Computed values

Ni3Sn-type Mn<sub>3</sub>Sn, V<sub>Mn</sub><sup>0</sup>, Mn-rich by r²SCAN -> unrelaxed E<sub>form</sub> 0.69 eV, change in total magnetization 3.3 μ_B
orthorhombic Sr<sub>3</sub>Co<sub>2</sub>O<sub>5</sub>Cl<sub>2</sub>(110) slab in No. 44, top layer CoO, then O and, on the other side, top layer Cl, then Sr by r2SCAN+U -> averaged surface energy E<sub>surf</sub> 0.80 J/m^2, mean direction-averaged surface stress (tensile positive) 1.6 N/m
orthorhombic Sr<sub>2</sub>YAlTe<sub>5</sub> in No. 36, V<sub>Y</sub>, in the growth that favours it most by r2SCAN+rVV10 with HSE06 band edges (remark: further charges may be stable) -> defect formation energy at the valence band maximum (q = +1) 1.41 eV, defect formation energy at the valence band maximum (q = -1) 2.59 eV, defect formation energy at the valence band maximum (q = -2) 3.47 eV, defect formation energy at the valence band maximum (q = -3) 4.64 eV
monoclinic Zn<sub>2</sub>HfO<sub>4</sub>(20-1) slab in No. 12, top layer O, then Zn by r²SCAN -> half the trace of the surface stress tensor (tensile positive) -1.0 N/m
BaSr2O3 in P-3m1, Gd on Sr's site by r2SCAN with HSE06 band edges (remark: further charges may be stable; 4f levels left out) -> ε(1+/0) − E<sub>v</sub> 4.14 eV, E<sub>c</sub> − ε(1+/0) 0.01 eV
cubic ordered GaAs<sub>0.875</sub>P<sub>0.125</sub> in No. 216, H<sub>i</sub> by DD-RSH-CAM -> ε(1+/1-) − E<sub>v</sub> 1.04 eV, E<sub>c</sub> − ε(1+/1-) 0.58 eV
tetragonal ZrIn(100) slab in No. 123, top layer In, then Zr by r²SCAN -> work function φ 4.2 eV
tetragonal ZrO<sub>2</sub> in No. 137, Ru<sub>i</sub> by HSE06 (remark: further charges may be stable) -> zero-phonon line (ZPL) for electron capture at q = +3 3.56 eV, Franck-Condon shift d<sub>FC</sub> for capture of an electron by a center of charge +3 0.95 eV, average phonon energy for electron capture in charge state +3 70 meV, lower limit of the Huang-Rhys parameter for electron capture at q = +3 13.6, classical barrier for electron capture by multiphonon emission at a center of charge +3 1.81 eV, emission peak energy for radiative electron capture in charge state +3 2.62 eV
pyrochlore Sc2Si2O7 in Fd-3m, Zr on Sc's site by r2SCAN with HSE06 band edges -> photoluminescence linewidth at 300 K for recombination of a valence-band hole with the defect in charge state 0 0.60 eV
orthorhombic LaPdGe<sub>2</sub>(010) slab in No. 63, top layer a half-occupied layer of La, then Pd and, on the other side, top layer a half-occupied layer of La, then Ge by r²SCAN -> averaged surface energy E<sub>surf</sub> 1.40 J/m^2, mean direction-averaged surface stress (tensile positive) 1.0 N/m
rhombohedral Ba<sub>2</sub>BiSbO<sub>6</sub>, K<sub>Ba</sub>, in the growth that favours it most by r2SCAN with HSE06 band edges -> formation energy with the Fermi level at midgap -0.57 eV
monoclinic B<sub>4</sub>C(001) slab in No. 8, top layer 2 B, then BC by r²SCAN -> work function φ 5.1 eV
tetragonal Ba<sub>2</sub>HfTiO<sub>6</sub> in No. 99 by r2SCAN with HSE06 band edges (remark: only lower bounds) -> p-type doping limit above the VBM 1.17 eV, n-type pinning energy below the conduction band minimum -0.64 eV
BiI3 in P-31m, Zr on Bi's site by HSE06 -> ε(1+/0) − E<sub>v</sub> 2.05 eV, E<sub>c</sub> − ε(1+/0) 0.83 eV, ε(0/1-) − E<sub>v</sub> 2.57 eV, E<sub>c</sub> − ε(0/1-) 0.31 eV, ε(1-/3-) − E<sub>v</sub> 2.68 eV, E<sub>c</sub> − ε(1-/3-) 0.20 eV
Mg2(BO3)F in Pnma, O on F's site by r2SCAN with HSE06 band edges (remark: further charges may be stable) -> ε(0/1-) − E<sub>v</sub> 2.16 eV, E<sub>c</sub> − ε(0/1-) 4.38 eV
orthorhombic Al<sub>2</sub>SeO<sub>6</sub>(100) slab in No. 58, top layer 2 O, then O, from the bulk band edges by r²SCAN -> valence band maximum below the vacuum level 8.5 eV
orthorhombic NaLiCdBr<sub>4</sub> in No. 74, V<sub>Li</sub> migration, ion charge: 1, path: the easiest by r2SCAN+rVV10 on a learned potential's paths -> migration energy 0.20 eV
monoclinic BaMnFeF<sub>7</sub>(010) slab in No. 14, top layer F, then F and Mn by r2SCAN+U -> magnetization integrated within the sphere around each topmost Mn atom 4.02 μ_B, magnetization integrated within the sphere around each topmost Fe atom 3.99 μ_B
Ti3N in P6322, (11-21) surface, ending in N over 2 Ti by r²SCAN -> work function φ 3.9 eV
orthorhombic BaF<sub>3</sub>(010) slab in No. 59, top layer F, then BaF, from the bulk band edges by r²SCAN -> electron affinity 6.2 eV
o-HfO<sub>2</sub> in No. 29, Ta<sub>Hf</sub>–Al<sub>Hf</sub> center by HSE06 (remark: some electrons of Al_Hf–Ta_Hf(-8) may be the host's own; Al_Hf–Ta_Hf(-8) may not be converged; some electrons of Ta_Hf(-5) may be the host's own; Ta_Hf(-5) may not be converged) -> E<sub>bind</sub> for (Al<sub>Hf</sub>-Ta<sub>Hf</sub>)<sup>8-</sup> from Al<sub>Hf</sub><sup>1-</sup> + Ta<sub>Hf</sub><sup>5-</sup> + 2 e⁻ (energy released on pairing) -0.05 eV
ε-Bi<sub>2</sub>O<sub>3</sub>(010) slab, top layer O, then Bi by r²SCAN -> half the trace of the surface stress tensor (tensile positive) 0.1 N/m
orthorhombic Ca<sub>2</sub>GeO<sub>4</sub> in No. 62, Cl<sub>O</sub>, site 8d at 0.16 0.54 0.28 by r2SCAN with HSE06 band edges -> photoluminescence linewidth at 300 K for recombination of a valence-band hole with the defect in charge state -1 0.73 eV
hexagonal PrErH<sub>2</sub>Cl<sub>4</sub> in No. 187, S<sub>Cl</sub>, site 2h at 1/3 2/3 0.37, in equilibrium with the phases into which the crystal would decompose by r2SCAN+rVV10 with HSE06 band edges -> defect formation energy at the valence band maximum (q = +1) -0.62 eV, defect formation energy at the valence band maximum (q = 0) 3.10 eV, defect formation energy at the valence band maximum (q = -1) 4.99 eV